DFT results

HISS run on AgBC4N4 (P-43m) finished: theoretical smallest direct gap = 6.825 eV
r²SCAN+D4 run on Mg2Zn2S3Se (P3m1), +2% uniaxial strain along [11-20], other dimensions held finished: mean electronic relative permittivity = 4.736, long-wavelength refractive index (mean over directions) = 2.176
r2SCAN run on Co-Cu-In compound CoCu2In2 (P3m1, No. 156), at 8 GPa (remark: doubtful) finished: volume = 15.3 Å³/atom
LAK run on Mo6BGe2 (P-31m, No. 162) (remark: doubtful: it includes the strain energy of another functional's geometry) finished: energy of mixing from Mo2Ge and Mo2B in the P-31m structure = 31.55 meV/atom
PBEsol run on ZrPd2Cd (Fm-3m) finished: bulk modulus = 154 GPa
HSE06 run on SrCuZnGa (R3m) (remark: doubtful: it includes the strain energy of another functional's geometry) finished: formation energy = -0.26 eV/atom
PBEsol run on SrAg2SiS4 (I222, No. 23), on the lattice of BaAg2SiS4 finished: lowest optical phonon at the zone centre (negative if imaginary) = 45.64 cm⁻¹
HSE06 run on BaCu2As2 (P4/nmm), +3.6% shear strain between [001] and [100] finished: density of states within about 0.2 eV of the Fermi level = 0.311 states/eV per atom, energy relative to the unstrained cell = 4.763 meV/atom, shear stress = 2.108 GPa
LDA run on Pb2CdS3 (lead cadmium sulfide) (P-3m1, No. 164) finished: lowest optical phonon at the zone centre (negative if imaginary) = 53.11 cm⁻¹
r²SCAN+D3(BJ)-ATM run on CaAg2 (Imma), +1.5% biaxial strain in the (010) plane finished: density of states within about 0.2 eV of the Fermi level = 0.350 states/eV per atom, energy relative to the unstrained cell = 3.851 meV/atom, mean in-plane stress, positive in tension = 1.754 GPa
LDA run on CsRb5Cl2Br4 (C2/m, No. 12) finished: hole mass (harmonic mean over directions) = 1.676 m_e
SevenNet-l3i5+D3(BJ) (machine-learned potential) run on Ba4PBiO (I4mm, No. 107), +2.25% shear strain between [100] and [001] finished: lowest optical phonon at the zone centre (negative if imaginary) = 34.27 cm⁻¹